Computed values

r²SCAN+rVV10 run on tetragonal (P42/nmc) ZrO2 doped with 25 at.% Sn (cation basis), zero external stress, random alloy modelled by one Zr24Sn8O64 SQS (remark: the tetragonal cell is distorted, and is tetragonal only on average) finished: average Bader charge of Sn = 2.59 e, average Bader charge of Zr = 2.70 e, average Bader charge of O = -1.33 e
r²SCAN+rVV10 run on nonpolar orthorhombic Pbcn polymorph of ZrO2 at an Sn cation fraction of 18.8%, zero external stress, random alloy modelled by one Zr26Sn6O64 SQS finished: average Bader charge of Sn = 2.61 e, average Bader charge of Zr = 2.70 e, average Bader charge of O = -1.34 e
r²SCAN+rVV10 run on orthorhombic Pbca (antipolar) HfO2 doped with Sn at a 3.12% cation-site fraction and made O-deficient by uncompensated vacancies on 1.56% of O sites, zero external stress, random alloy modelled by one Hf31SnO63 SQS finished: average Bader charge of Sn = 1.47 e, average Bader charge of Hf = 2.73 e, average Bader charge of O = -1.36 e
r²SCAN+rVV10 run on non-polar orthorhombic (Pbcn) HfO2 with Sn on 18.8% of the cation sites, stress-free, one quasi-random Hf26Sn6O64 cell finished: average Bader charge of Sn = 2.62 e, average Bader charge of Hf = 2.74 e, average Bader charge of O = -1.36 e
r²SCAN+rVV10 run on polar o-HfO2 with 6.25% of the cations replaced by Sn, zero external stress, random alloy modelled by one Hf30Sn2O64 SQS finished: average Bader charge of Sn = 2.60 e, average Bader charge of Hf = 2.73 e, average Bader charge of O = -1.36 e
r²SCAN+rVV10 run on Sn-doped antipolar orthorhombic Pbca ZrO2 with 6.25% of the cation sites occupied by Sn, zero external stress, random alloy modelled by one Zr30Sn2O64 SQS finished: average Bader charge of Sn = 2.60 e, average Bader charge of Zr = 2.69 e, average Bader charge of O = -1.34 e